CoPd5HfGe4 (Amm2) was studied in AM05 (remark: doubtful: it includes the strain energy of another functional's geometry), where its ΔH_mix relative to Co6HfGe4 (P-6m2) and Pd6HfGe4 (P-6m2) equals 10.30 meV/atom.